sapphire (Al2O3), F_O–C_O complex, charge 0, spin 1/2, about C1 symmetry | r2SCAN on HSE06 geometries | total spin population on the Al atoms: 0.10 electrons | total spin population on the C atoms: 0.74 electrons | total spin population on the F atoms: 0.00 electrons | total spin population on the O atoms: 0.17 electrons
w-AlN, Li_Al–C_N complex, charge -2, spin 1/2, about C3v symmetry | HSE06 hybrid DFT | total spin population on the Al atoms: 0.07 electrons | total spin population on the C atoms: 0.69 electrons | total spin population on the Li atoms: 0.08 electrons | total spin population on the N atoms: 0.16 electrons